First-principles data

Crystal, Space group, Case, Method, Remark, Result, measured
CaYIr4, F-43m, "Sr substituting for Y, 1 in 4", vdW-DF-cx, doubtful: it includes the strain energy of another functional's geometry, substitution energy 1.6 eV, -
tetragonal AlCuPt2, P4/mmm, "substitutional beryllium on the copper site (BeCu), 1/8 substitution", DFT-PBEsol, -, density of states within about 0.4 eV of the Fermi energy 0.212 states/eV per atom, -
alpha-nickel(II) molybdate, -, "substitutional selenium on the molybdenum site (SeMo) (site 2 of 2), 1/4 substitution", DFT-HSE06, -, calculated width of the largest electronic gap close to E_F 3.991 eV; calculated HOMO-LUMO gap 3.991 eV; cell spin magnetic moment 8 μ_B; highest spin moment of any atom 1.745 μ_B, undoped NiMoO4 (C2/m): band gap = 2.2 eV
monoclinic MoCaSiO5, C2/c, "neutral oxygen-site vacancy (VO) (site 3 of 3), 32-atom host supercell", DFT-r2SCAN, -, highest spin moment of any atom 0.991 μ_B, -
Ti3InAl2, P4/mmm, "Nb substituting for Ti (next to 8 Al and 4 Ti), 1 in 12", DFT-PBEsol, -, density of states within about 0.4 eV of the Fermi energy 0.822 states/eV per atom, -
hexagonal Rh3Ru4, P63/m, -, DFT-r2SCAN, -, density of states within about 0.4 eV of the Fermi energy 1.011 states/eV per atom, -
tetragonal Zr12HfMg3, P4/mmm, "neutral zirconium-site vacancy (VZr) (site 4 of 5), 32-atom host supercell", r2SCAN-L, -, density of states within about 0.4 eV of the Fermi energy 1.219 states/eV per atom, -
tetragonal silver antimony disulfide, P4mm, "(1 0 0) surface, 5.5 Å thick film", rMS-RPBEl, doubtful, electron affinity (EA) 4.0 eV, -